Within r²SCAN, an H atom (neighbours Ga at 1.66 Å (which has 3 O), Zn at 1.83 Å (3 O), In at 2.20 Å (5 O); nearest O at 2.65 and 2.66 Å) at an O vacancy holding one H (charge 0; as H on metal; the missing O was bonded to 1 In, 1 Ga and 2 Zn; nearest metals Zn at 1.9 Å, Ga at 2.0 Å, In at 2.1 Å, Zn at 2.3 Å and Zn at 3.4 Å) in amorphous phase of In-Ga-Zn-O with 1:1:2 cation stoichiometry (remark: not checked against measurements; a learned potential made the glass; it may ionize in a larger cell; this form is never the stable one in HSE06) is found to have an isotropic ¹H HFCC of 7.5 MHz, a ¹H A-tensor principal value (smallest by absolute value) of 6.6 MHz, a ¹H hyperfine interaction along the principal axis of second-strongest coupling of 7.1 MHz and a strongest principal hyperfine coupling to the hydrogen-1 nucleus of 8.8 MHz.
Within B2GP-PLYP-D3(BJ)//ωB97X-D3(BJ), the gas-phase dissociative ionization e⁻ + InMe2(CF3) → InMe(CF3)⁺ + CH3 + 2 e⁻ (remark: not checked against measurements) is found to have a reaction threshold energy from thermochemistry at 0 K of 9.41 eV.
Within r2SCAN+rVV10, a single Ru adatom on W(110) with Ag in a quarter of its top layer (remark: the added element's arrangement is assumed) is found to have a nearest-neighbour distance to W at the saddle point for the most facile hop of 2.25 Å, an adatom height at the transition state of the easiest hop, relative to the clean surface's outermost atom of 1.58 Å, a Bader charge at the transition state of the lowest-barrier hop of -0.23 e and an adatom local spin magnetic moment, magnitude, by Hirshfeld analysis at the saddle of the minimum-barrier hop of 1.48 μB.
Pca2₁ HfO₂ with 6.25% Lu on cation sites, compensated by vacancies on 1.56% of O sites (unstressed, disorder represented by a single Hf₃₀Lu₂O₆₃ quasirandom cell) was studied in HSE06 on r2SCAN+rVV10 geometries (remark: not checked against measurements), where its computed band gap Eg (counting any defect levels) equals 4.96 eV.
a single gas-phase pair of neutral He and Nb atoms (lowest state found, E(AB) − E(A) − E(B)) was studied in scalar-relativistic MP2 (remark: not checked against measurements), where its V(r = 1.3 Å) equals 4.953 eV, its V(r = 1.4 Å) equals 2.985 eV, its V(r = 1.5 Å) equals 1.761 eV, its V(r = 1.6 Å) equals 1.022 eV, its V(r = 1.8 Å) equals 0.349 eV and its V(r = 2 Å) equals 0.154 eV.
Within harmonic transition-state theory on RPBE//rev-vdW-DF2, the reaction Ru(acac)3* → Ru(CH3C(O)CHC(CH2)O)(acac)2* + H* on Ru(0001) precovered with 7.5 H per nm² (1.59 nm² cell, acac: acetylacetonate) (remark: may be too fast, as any rise to the separated fragments isn't counted; the reactant is unbound in this method, so this means little) is found to have a log10 of the forward rate coefficient in s⁻¹ at 200 °C of 11.4, a log10 of the forward rate coefficient in s⁻¹ at 300 °C of 11.7 and a log10 of the forward rate coefficient in s⁻¹ at 400 °C of 11.9.
The point defect Pt_Si in alpha-quartz SiO₂ in No. 154 (charge +1, spin 1/2, about C2 symmetry, nucleus: Si with 4 O at 1.60 to 1.62 Å, 5.63 Å from the atom with the most spin, mean of 2 alike) was studied in DD-PBE0 on HSE06 geometries (remark: the ground state is unsure; the isotropic part lacks core polarization), where its isotropic hyperfine interaction with the ²⁹Si nucleus equals 0.57 MHz and its anisotropic HF interaction constant b for ²⁹Si (defined by A∥ = a + 2b) equals -0.14 MHz.
Within rev-vdW-DF2, the band of the Si-O stretch of O bonded to two Hf and Si (mixed with the skeletal bend at Si bonded to three C and O; one mode per cell) at the reacting site after the step SiMe3(NMe2) → SiMe3* + NMe2* on HfO₂(1̄11) (monoclinic, clean surface) (1.3 nm² supercell) (remark: such values missed their lab check in r2SCAN+rVV10; the product may have lower forms) is found to have an ω_harm of 866 cm-1.
Within ωB97M(2)//PBE0-D3(BJ), the gas-phase reaction Rh(acnac)3 + H2 → RhH(acnac)2 + Hacnac (acnac: 4-methylamino-3-penten-2-onato) (remark: not checked against measurements; oxidative addition wasn't searched) is found to have a one-step activation enthalpy at 298 K relative to the separated reactants of 191.6 kJ mol⁻¹.
the reaction WBr₂⁺(g) → WBr(g) + Br⁺(g) was studied in ωB97M-V//ωB97X-D3(BJ) (remark: not checked against measurements), where its reaction energy for dissociation at 0 K equals 7.62 eV.
Within optB88-vdW//rev-vdW-DF2, RhH(PF₃)₃ on P/Rh(111) at an P precoverage of 5.1 atoms/nm² (1.57 nm² surface supercell) (remark: the same calculation in rev-vdW-DF2 missed its lab check on clean surfaces) is found to have a formation energy (reference phases: Rh(s), HF(g), PH₃(g), H₂(g)) of -7.30 eV and a shift in adsorption energy vs. the clean surface (positive if weaker) of 1.11 eV.
Within rev-vdW-DF2, a 3-atom Cu cluster on monolayer 1T-SnS2 (unreacted with the surface) (remark: the same calculation in r2SCAN+rVV10 missed its lab check; a much lower form may have been missed; rests on an intact structure that is metastable against reacting with the surface) is found to have an energy of the heaped or upright form less the flat-lying form of -0.28 eV.
The reaction (O)2AlMe* + H2O → (O)2Al(OH)* + CH4 (co-reactant's ligand exchange; following O-H* + AlMe3 → O-AlMe2* + CH4 and then O-H* + O-AlMe2* → (O)2AlMe* + CH4; the grafted Al is bonded to one Al, two O and one OH of the surface) on hydroxylated alpha-Al₂O₃ (0001) surface with 15.3 bridging OH groups per square nanometre (surface cell area 1.37 nm²) was studied in HSE06-D3(BJ)//r2SCAN+rVV10 (remark: not checked against measurements), where its pre-reaction adsorption energy, negative when bound equals -0.65 eV, its net reaction energy including product desorption, from separated reactants to separated products equals -0.87 eV, its reaction energy ΔE, separated reactants → separated products, at the most favorable site found equals -1.31 eV, its reaction energy to the adsorbed product state, referenced to the separated reactants, before desorption equals -1.05 eV and its energy required to desorb the gaseous product equals 0.18 eV.
Within rev-vdW-DF2, CH₃Cl on Ir(111) (remark: this method missed its lab check) is found to have an E_ads (negative if bound) of -0.57 eV and an E_form (ref. CH₄(g), HCl(g), H₂(g)) of 0.27 eV.
Within r2SCAN+rVV10, the reaction Si-O + H2O → Si-OH + H-O of one molecule with one Si-O bond in amorphous MgSiO3 (at one 1.62 Å bond picked as typical, with the attacked Si bonded to 4 O, and the leaving O to 1 Si and 2 Mg at angles of 98° and 130° to the bond) (remark: a learned potential made the glass; other bonds change too; the attacked bond doesn't fully break) is found to have a ΔE_ZPE for the reaction (starting from the free gas and the empty glass) of 0.15 eV.
Within HSE06 on r2SCAN geometries, an O atom (bonded to 1 In, 1 Ga and 1 Zn; 1.55 Å from the defect) at interstitial H (charge -1; as a hydroxyl; nearest metals Ga at 2.3 Å, In at 2.4 Å, Ga at 2.6 Å, Zn at 2.6 Å and In at 2.6 Å) in amorphous phase of In-Ga-Zn-O with 1:2:1 cation stoichiometry (remark: such values missed their lab check; a learned potential made the glass; metals trap two of the electrons, and in HSE06 such forms are almost never as stable as charge +1; includes a lasting rearrangement of the glass) is found to have a ¹⁷O NMR quadrupolar coupling parameter C_Q of 4.49 MHz.